Formula & Symmetry & Functional & Remark & Mixing enthalpy with respect to Pm$\bar{3}$m La$_{3}$AlC and Pm$\bar{3}$m La$_{3}$AlO [meV atom⁻¹] \\
\hline
La$_{6}$Al$_{2}$CO & Fm$\bar{3}$m, #225 & r²SCAN & doubtful: the cell and its end members may not have kept one structure & -41.68 \\